DFT results

Calculations on orthorhombic HfTaCr (space group Imma) with r2SCAN yield an absorption of a small sphere in water (400 to 700 nm) of 13 μm²/μm³ and an absorption of a small sphere in water (700 to 1350 nm) of 3.6 μm²/μm³.

Calculations on tetragonal BaIr$_2$BP (space group I4mm) with r2SCAN yield an interband ε2 (3 eV) of 10 and an interband ε2 (5 eV) of 8.0.

Calculations on orthorhombic K$_2$SrCdBiSb (space group Pmc2$_1$) with r2SCAN+rVV10 yield a nearest neighbours (Cd–Sb) of 3.00 Å, a nearest neighbours (Cd–Bi) of 3.01 Å, a nearest neighbours (K–Sb) of 3.39 Å, a nearest neighbours (Sr–Bi) of 3.39 Å and a nearest neighbours (K–Bi) of 3.40 Å.

Calculations on tetragonal ordered Mg$_{2.5}$Zn$_{0.5}$In (space group I4/mmm) with r2SCAN yield a states at the Fermi level per eV per atom of its element (Zn 3d) of 0.006, a states at the Fermi level per eV per atom of its element (In 5s) of 0.084 and a states at the Fermi level per eV per atom of its element (In 5p) of 0.34.